{"formula": "B4C", "sg": "Cm", "case": "Br on C's site, on the 2a site with 4 B neighbours at a mean 1.56 Å", "xc": "DD-RSH-CAM", "remark": "this charge state isn't settled", "shortest Br–B bond length, q = +3 [angstrom]": 1.93, "Br displacement from the ideal lattice site, charge state +3 [angstrom]": 0.43, "shortest Br–B bond length, q = +2 [angstrom]": 1.93, "Br displacement from the ideal lattice site, charge state +2 [angstrom]": 0.44, "shortest Br–B bond length, q = 0 [angstrom]": 1.93, "Br displacement from the ideal lattice site, charge state 0 [angstrom]": 0.41}
{"formula": "zinc-blende BP", "sg": "F-43m", "case": "Br on P's site", "xc": "DFT-r2SCAN", "shortest Br–B bond length, q = +1 [angstrom]": 2.17, "Br displacement from the ideal lattice site, charge state +1 [angstrom]": 0.02, "shortest Br–B bond length, q = 0 [angstrom]": 2.16, "Br displacement from the ideal lattice site, charge state 0 [angstrom]": 0.02}